{"compound": "rhombohedral MgAl2O(BO3)2", "space_group": "R-3c, #167", "method": "HSE06", "remark": "without LO-TO splitting", "top zone-centre optical mode [cm-1]": 1303}
{"compound": "cubic MnFeCo2", "space_group": "Fm-3m, #225", "method": "PBE", "magnetic moment [μ_B/atom]": 2.24}
{"compound": "monoclinic Li2HfO3", "space_group": "C2/c, #15", "system": "compare: structure", "method": "PBEsol", "electronic band gap from the PBE functional revised for solids (PBEsol) [eV]": 4.28}
{"compound": "triclinic Pb2(PO4)I", "space_group": "P-1, #2", "method": "r2SCAN", "crystallographic density D_x [g/cm3]": 6.58, "energy relative to competing phases [meV/atom]": 11, "atomization energy per atom [eV per atom]": 4.53}